Calculated properties

| formula | system | method | remark | result |
|---|---|---|---|---|
| Al vacancy close to the SiO2/Al0.25Ga0.75N interface for the two polar orientations of Al0.25Ga0.75N | 3.9 Å into the Al0.25Ga0.75N from interface 2, the N face, (000-1), of Al0.25Ga0.75N against SiO2, at a site bonded to 4 N | HISS | one site in one model; a metastable level in HSE06; the same calculation in HSE06 missed its lab check | trap energy E_T − E_V for the 0/-1 transition, with respect to the Al0.25Ga0.75N valence band 2.13 eV |
| Ga vacancy near the Si3N4/Al0.25Ga0.75N interface, polar faces | 5.8 Å into the Al0.25Ga0.75N from interface 1, the metal face, (0001), of Al0.25Ga0.75N against Si3N4, at a site bonded to 4 N | DFT-r2SCAN | one site in one model; a metastable level in HSE06; the defect moves or rebonds away from this site; the same calculation in HSE06 missed its lab check | trap energy E_T − E_V for the +3/0 transition, with respect to the Al0.25Ga0.75N valence band 0.45 eV |
| near-interface Al vacancy in Al2O3/Al0.25Ga0.75N(0001) | 4.1 Å into the Al0.25Ga0.75N from interface 2, the N face, (000-1), of Al0.25Ga0.75N against Al2O3, at a site bonded to 4 N | TASK | one site in one model; one charge is only metastable; the defect moves or rebonds away from this site; not converged with the cell's size; the same calculation in HSE06 missed its lab check | trap energy E_T − E_V for the +4/+3 transition, with respect to the Al0.25Ga0.75N valence band -0.22 eV |